Calculated properties

Crystal  Space group  System  Theory  Remark  Result
substrate-free ZrO2 film with a thickness of 5 cation layers, cut parallel to the (111) plane of the polar Pca21 crystal  -  polar axis [001], (1×2) surface cell of 92 Å² with 3 × (OH⁻ adsorbed on the P+ surface, H⁺ on the P− surface)  one-shot HSE06 on r²SCAN+rVV10 orbitals and geometries  not checked against measurements; sensitive to the arrangement of H; the k-mesh can miss a band edge  surface ionization energy at the positive end of the polarization 7.12 eV; ionization potential of the negatively polarized surface 6.45 eV; electron affinity (EA) on the face with positive polarisation charge 2.01 eV; EA of the negatively polarized surface 1.35 eV; theoretical band gap E_g (counting any surface states) 5.10 eV
amorphous Si3N4 with surface densities of 4.3 NH2 and 4.3 NH per nm²  -  reaction [C2F3O2]* + Ru(tmm)(CO)3 → [C2F3O2]Ru(tmm)(CO)2* + CO (Ru(tmm)(CO)3 = tricarbonyl(trimethylenemethane)ruthenium) at a full inhibitor layer of CF3COOH (bound by CF3COOH + NH2* → C2O2F3* + NH3; 3.4 per nm²), less one molecule per cell,, 1.16 nm² of surface per supercell  r²SCAN+rVV10  not checked against measurements; an unconfirmed saddle; its edge-sharing tetrahedra may be unusually reactive; one patch of a glass that a learned potential made; the slab has a lower form  saddle-point energy relative to the isolated reactants 1.13 eV; surface reaction barrier starting from the adsorbed state 1.90 eV
AlI on the (111) surface of molybdenum  -  -  r²SCAN+rVV10//rev-vdW-DF2  the same calculation in rev-vdW-DF2 missed its lab check  adsorption energy E_ads (negative = bound) -4.46 eV; formation energy referenced to solid Al and gas-phase HI and H2 -3.60 eV
hydroxylated (101) face of α-cristobalite (SiO2) bearing 4.9 Q³ silanols per nm²  -  etch step (*NH)(*O)2SiF + HF(g) → (*NH)(*O)SiF2 + *OH (HF breaking the Si-O back bond; NH in place of one of the site's O neighbours), simulation box with 1.63 nm² in-plane area  RPBE//r²SCAN+rVV10  r2SCAN+rVV10 missed its lab check on barriers  E_act (adsorbed reactants → TS) 1.54 eV; ΔE_TS vs. isolated reactants 1.18 eV; reverse activation energy 0.56 eV
a free-standing (011) film of 8 cation layers cut from polar orthorhombic (Pca21) Hf0.5Zr0.5O2  -  polar axis c, Hf and Zr in alternate planes, with 2 × (O replaced by 2 F) on each face per 37 Å² cell  r²SCAN+rVV10  not checked against measurements; includes the effect of the field from its faces' net charge  excess stress per surface in the direction of the 5.25 Å cell edge (positive values tensile) -1.43 N/m; half the slab's total excess 2D stress perpendicular to the 5.25 Å lattice vector (tensile positive) -1.85 N/m; absolute in-plane excess shear stress per surface parallel to the 5.25 Å cell edge 0.25 N/m
La/Ta-codoped ZrO2 in the antipolar Pbca phase, 12.5 cation% La and 12.5 cation% Ta  -  0 GPa, Zr24La4Ta4O64 quasirandom supercell, single configuration  HSE06 on r²SCAN+rVV10 geometries  not checked against measurements; the polar phase is strongly distorted  total energy difference with respect to the polar Pca2_1 polymorph 19.0 meV per formula unit
the reaction TaF5* + SiI3* → TaF4* + SiFI3* on Si-terminated TaSi2(10-12)  -  -  r²SCAN+rVV10//rev-vdW-DF2  this method puts whole depositions too far uphill  Δ_rE for separately adsorbed species 0.44 eV
pristine W(110)  -  reaction Hf(MeCp)2Me(OMe) → Hf(MeCp)2(OMe)* + Me* (Hf(MeCp)2Me(OMe) = methoxo(methyl)bis(methylcyclopentadienyl)hafnium) at a full inhibitor layer of trimethoxy(propyl)silane (bound by Si(nPr)(OMe)3 → SiC5H13O2* + CH2O* + ½ H2; 2.0 per nm²), 1.48 nm² of surface per supercell  r²SCAN+rVV10  an unconfirmed saddle; the inhibitors move aside, over an unknown barrier  Hf–C distance of the forming or breaking bond in the activated complex 3.13 Å; C–W distance of the forming or breaking bond in the activated complex 3.89 Å
zinc-blende InP  F-43m  F on P's site, charge +2, F relaxed off the site  DFT (PBEsol)  rough, as an atom is too loosely held to be harmonic  smallest eigenvalue of the on-site force-constant matrix of F 1.1 eV/Å²; on-site force constant of F along the intermediate principal axis 2.5 eV/Å²; on-site IFC of F (stiffest axis) 5.5 eV/Å²
gas-phase dissociative electron attachment e⁻ + 1,3-C4F6 → C2F3⁻ + C2F3  -  parent molecule: hexafluoro-1,3-butadiene  ωB97M-V//ωB97X-D3(BJ)  not checked against measurements  0 K thermochemical limit for the reaction 3.10 eV
gaseous CuCp(OH)⁺  -  triplet, cation of: (cyclopentadienyl)(hydroxo)copper  ωB97M-V//ωB97X-D3(BJ)  the singlet is spin-contaminated, so the true gap is probably about twice this  ΔE_elec(singlet − triplet) 0.11 eV
Al3Ta growth on the Al-terminated Al3Ta(110) surface by thermal ALD with sequential pulses of Ta(N(CH3)2)5, Al(CH3)3 and finally H2  -  doses: 10 Pa for 2 s then 100 Pa for 10 s then 100 Pa for 10 s, with 5 s purges  a mean-field microkinetic model on optB88-vdW//rev-vdW-DF2 (worse than guessing on published processes)  this model missed its lab check; the model has no sink for the precursor's carbon, so any that stays limits growth; saturation is unsure, as dense layers rebuild the surface; no growth of Al3Ta, with solid TaC favoured; that may be false, as this functional puts deposition too far uphill  net Al deposition per ALD cycle at 200 °C 0.00 atoms/nm²; net Ta deposition per ALD cycle at 200 °C 0.00 atoms/nm²
a-InGaZnO4 (cooling rate 270 K/ps)  -  Zn atom (neighbours O at 1.86, 1.87 and 1.89 Å; nearest metal Ga at 2.75 Å; 2.62 Å from the defect) at an O vacancy (charge +2; the missing O was bonded to 1 In and 2 Zn; nearest metals Zn at 2.6 Å, Zn at 2.7 Å, In at 3.1 Å, Zn at 3.5 Å and Ga at 3.6 Å)  HSE06 ΔSCF on r²SCAN geometries  not checked against measurements; a learned potential made the glass; includes a lasting rearrangement of the glass; without the cell's charged background, about 0.2 eV higher per unit of positive charge  Zn 2p chemical shift in binding energy, referenced to the average of all Zn sites in the defect-free film 0.67 eV
the reaction Hhfac* → hfac* + H* on Al-terminated θ-CuAl2(001)  -  Hhfac: hexafluoroacetylacetone (enol), hfac: hexafluoroacetylacetonate  harmonic transition-state theory on r²SCAN+rVV10//rev-vdW-DF2  the same calculation in rev-vdW-DF2 missed its lab check on barriers  log₁₀ of the forward rate constant k_f (s⁻¹) at 200 °C 7.3; log₁₀ of the forward rate constant k_f (s⁻¹) at 300 °C 8.4; log₁₀ of the forward rate constant k_f (s⁻¹) at 400 °C 9.1; log10 of the reactive sticking coefficient at 300 °C 0.0
aqueous cleavage of the Sn-O bond of Sn(CH3)(OH)2-OSn(OH)2CH3 (a cluster model of a tin-oxo resist) by F⁻  -  3 additional explicit H₂O, etchant at 1 mol L⁻¹, path starting with binding of the new group at the metal center  LC-ωPBE-D3(BJ)/SMD//B3LYP-D4  this method missed its lab check; in ωB97M-V/SMD it lies below a neighboring minimum, so is no barrier from that side; includes the metal's uptake of water; the metal may hold too few waters; forms with a further bridge, which can be much lower, were left out  G(TS1) − G(separated reactants) for Sn–F formation at 25 °C 24.8 kJ mol⁻¹
SiH2Br2 adsorbed on Si-terminated hexagonal MoSi2(10-11)  -  -  detailed balance with unit sticking on rev-vdW-DF2  this method missed its lab check on binding energies  log10(k_des/s⁻¹) at 200 °C 11.7; log10(k_des/s⁻¹) at 300 °C 12.4; log10(k_des/s⁻¹) at 400 °C 12.9
freestanding (110)-oriented monoclinic HfO2 (P21/c) thin film with a thickness of 5 cation layers  -  clean surface  r²SCAN+rVV10  not checked against measurements  mean cation–anion bond length in cation layer 1 (numbered from the higher-vacuum-level side) 2.040 Å; mean cation–anion bond length in cation layer 2 (numbered from the higher-vacuum-level side) 2.137 Å; mean cation–anion bond length in cation layer 3 (numbered from the higher-vacuum-level side) 2.118 Å; mean cation–anion bond length in cation layer 4 (numbered from the higher-vacuum-level side) 2.123 Å; mean cation–anion bond length in cation layer 5 (numbered from the higher-vacuum-level side) 2.063 Å
AlH3(N(CH3)3) adsorbed on Al/Ni-terminated NiAl(110) precovered with 1.8 (Cp) per nm²  -  slab area 1.64 × 10⁻¹⁴ cm² per cell  rev-vdW-DF2  this method missed its lab check on clean surfaces  adsorption energy E_ads (negative = bound) -1.86 eV
WSi2  I4/mmm  free-standing (110) slab, 1.14 nm thick,, 5-layer slab  RPBE on rescaled r²SCAN geometries  -  density of states at the Fermi level 0.451 states/(eV atom)
bare (111) facet of bixbyite-structured In2O3  -  reaction InCl3(PEt3)* + 3 H* (on O) → In vacancy holding 3 H + InCl3(PEt3)(g) at a top In atom (originally bonded to 5 O), periodic surface cell, 1.78 nm² in area  RPBE//r²SCAN+rVV10  not checked against measurements; a state may be metastable; the last uptake includes an O atom's return to its site  etch product desorption energy 0.51 eV
(Gd, Sc)-codoped Pbcn HfO2 with 6.25% Gd and 6.25% Sc on the cation sublattice and 3.12% compensating vacancies on the O sublattice  -  0 GPa, Hf28Gd2Sc2O62 quasirandom supercell, single configuration  HSE06 on r²SCAN+rVV10 geometries  not checked against measurements  total energy difference with respect to the polar Pca2_1 polymorph 45.9 meV per formula unit
tetragonal PbTiO3  -  P atom occupying a Ti lattice site  r²SCAN with HSE06 band edges + a polaron self-interaction correction  a charge may not be stable; this method missed its lab check on levels  zero-phonon line for hole capture in charge state 0 2.77 eV; lattice relaxation energy for hole capture by the 0 charge state 0.66 eV; average vibrational quantum for hole capture by a center of charge 0 74 meV; HR factor S, lower limit (h⁺ capture, charge state 0) 8.9; classical activation energy for non-radiative capture of a hole by the defect with charge 0 1.68 eV; PL band width W(300 K) for hole capture by the 0 state 0.55 eV
the gas-phase reaction Te(OSiMe3)2 → Te(OSiMe3) + OSiMe3  -  -  a collision-limit estimate on ωB97M-V//PBE0-D3(BJ)  not checked against measurements  upper bound on log10(k∞/s⁻¹) at 200 °C -12.0; upper bound on log10(k∞/s⁻¹) at 300 °C -6.4; upper bound on log10(k∞/s⁻¹) at 400 °C -2.4
reaction Rh(cod)(Cp)* + H* → Rh(cod)* + CpH* on Rh(111)  -  cod: 1,5-cyclooctadiene  optB88-vdW//rev-vdW-DF2  the same calculation in rev-vdW-DF2 missed its lab check; the path may rise further; only an estimate, as no saddle converged  transition-state energy relative to the separately adsorbed reactants 0.95 eV
H/Si(110) (1 H on each first-layer Si)  -  reaction Si-H* + Si2H6 → Si-SiH3* + SiH4, 1.25 nm² of surface per supercell  HSE06-D3(BJ)//r²SCAN+rVV10  not checked against measurements  ΔE_rxn (separated reactants → adsorbed products) -0.53 eV; energy of the separated products relative to the separated reactants -0.31 eV; energy required to desorb the gaseous product 0.23 eV
wurtzite Al0.75Sc0.25N with Y on 16.7% of the cation sites  -  stress-free, one quasi-random Al28Sc12Y8N48 cell  hybrid DFT (HSE06)  this method missed its lab check  theoretical band gap E_g (counting any defect levels) 4.21 eV
single interstitial Ru atom in a-Ni50Zr50  -  starting positions at the largest voids, after relaxation, mean over sites  PBEsol on r²SCAN geometries  the same calculation in r2SCAN missed its lab check; a learned potential made the glass; other atoms move most in some hops; some hops don't start from their lowest state; single hops understate the barrier to diffusion  migration barrier of the lowest-energy single hop, relative to its starting site 0.87 eV
monolayer MoS2, after adsorbing 2.9 O per nm²  -  reaction H2O(g) → O(surface) + H2(g), 1.40 nm² cell  HSE06//r²SCAN+rVV10  not checked against measurements; this coverage is unstable against its neighbours, or a lower structure was missed  mean energy change of the reaction on going from zero to this coverage 2.32 eV
As substituting for one Ni atom 4.0 Å beneath the (111) surface of ferromagnetic Ni  -  -  rev-vdW-DF2  -  height of As relative to the top atomic plane of the clean surface -3.98 Å; off-site relaxation distance of arsenic 0.03 Å; As–Ni nearest-neighbour distance 2.48 Å; As Bader charge -0.03 e; change in the slab's magnetic moment -2.4 μB; largest atomic displacement in the host lattice 0.06 Å
reactant complex of the gas-phase ligand exchange Pt(MeCp)(CH3)3 + AlCl3 → Pt(MeCp)(CH3)2Cl + Al(CH3)Cl2  -  2S+1 = 1  ωB97X-D3(BJ)  -  length of the Pt–C bond that is cleaved in the reaction 2.05 Å; Mayer bond order for the platinum–carbon bond that undergoes cleavage in the reaction 0.86; length of the Al–Cl bond that is cleaved in the reaction 2.10 Å; Mayer bond order for the aluminum–chlorine bond that undergoes cleavage in the reaction 1.15; Pt-Cl bond distance (bond that forms during the reaction) 4.03 Å; Mayer bond order for the platinum–chlorine bond established in the course of the reaction 0.02
Ir  Fm-3m  Cd substitutional  LAK + defect scattering theory  -  Δρ_0/c in the dilute limit 4.13 μΩ cm per at.%
NH2/H-terminated AlN(10-10) (one NH2 on each surface Al, one H on each surface N)  -  band of the N-H stretch of hydrogen-bonded NH bonded to three Al (one mode per cell) at the reacting site after the step N-H* + Hf(NEtMe)4 → N-Hf(NEtMe)3* + HNEtMe, computational cell 0.9 nm² in area  r²SCAN+rVV10  the product may have lower forms  mean bond length ⟨r⟩ of the stretching bonds 1.034 Å; H···N H-bond distance 2.10 Å